r²SCAN gives the (001) surface of Ta5Zn (P21/m) a work function of 4.02 eV.

r²SCAN predicts that the MoNiPd(102) surface (Pmmn) (spin-unpolarized) has a work function of 4.94 eV.

r²SCAN gives the YAg2SnTe4(01-18) surface (R-3m) a work function of 4.68 eV.

r²SCAN predicts that the Ho3Pt2(201) surface (P4/mbm) has a work function of 3.27 eV.